First-principles data

r2SCAN meta-GGA run on Nb2V3Mo3 (space group Immm) finished: CIE L* = 83, CIELAB a* = -1, CIELAB yellow-blue coordinate b* = 4, C* value in CIELAB color space = 4